Formula	Space group	Case	Theory	Remark	Electron affinity [eV]	experiment
zincblende gallium(III) arsenide (110)	-	6.0 Å film	r²SCAN	-	4.74	electron affinity = 4.07 eV (single crystal, (110) face, photoelectric threshold minus gap)
GaAlPAs (11-20)	No. 156	7.9 Å film	HSE06@PBE	-	3.46	-
Al2CTe	-	(11-20) film, about 7 Å thick (on the ordered crystal's own axes)	PBE	-	3.86	-
InAl2P2As (100)	No. 44	4.0 Å film	PBE+D3(BJ)	-	3.68	-
Ga2Ge2O7 (001)	No. 15	13.9 Å film	PBE	-	4.67	-
Bi2Sb2Te3Se3	-	two-dimensional structure	LAK	-	4.58	-
Hf4ZrS10	No. 12	two-dimensional structure, 1 layer	LDA	-	5.42	-
In2TeSe	R3m	sheet, 1 layer	LDA	doubtful	4.35	-
Si2CGe (010)	No. 8	8.5 Å film	RPBE	-	4.62	-
magnesium antimonate (100)	No. 136	4.7 Å film	PBEsol	-	6.23	-
Al2PSb (11-20)	No. 156	14.3 Å film	HSE06@PBE	-	3.74	-
BiSbSeTe2	No. 160	two-dimensional structure, 3 layers	optB88-vdW	doubtful	4.78	-
SnGe4C (11-20)	No. 156	7.8 Å film	optB88-vdW	-	4.39	-
WSSe	No. 164	two-dimensional structure, 2 layers	PBE+D3(BJ)	-	4.26	-
Ge3Si (11-20)	No. 160	5.9 Å film, hydrogen-capped	HSE06@PBE	-	2.87	-
beta-Ge3N4	P63/m	(0001) surface, 6.2 Å film	PBE0@PBE	-	4.41	-